Computed values

rev-vdW-DF2 predicts that adsorbed SiH2OC(CH3)(CHC(CH3)(O)) on Ru(10-15) (remark: some starts fell apart, so it may be short-lived) has a net Bader charge on the adsorbate of -0.54 e, a work function change on adsorption (one adsorbate per 1.35 nm²) of -0.25 eV and a highest harmonic wavenumber of the adsorbate of 3014 cm-1.